Ge3Si (R3m), Pb substituting for Ge (site 4 of 12), 1 in 36 by PET-MAD-S 1.6 (machine-learned potential) => substitution energy 1.0 eV
Cu1 In1 Sn1(101) surface (P4_2/mmc, no. 131), 3.6-Å-thick slab by HSE12 => density of states within about 0.2 eV of the Fermi level 0.379 states/eV per atom
As1 Be1 Li1 (P6_3mc, no. 186), Be_Li⁰ defect, cell size N_atoms = 72 by N12-SX => computed widest gap near the Fermi level 0.397 eV, computed gap between filled and empty levels 0.397 eV, net spin moment of the cell 1 μB, largest spin moment on one atom 0.128 μB
rutile vanadium dioxide, Cd_V defect, 1 in every 8 substituted by DFT-r2SCAN => spin polarisation near the Fermi level 96.22 %, net spin moment of the cell 5 μB, largest spin moment on one atom 1.350 μB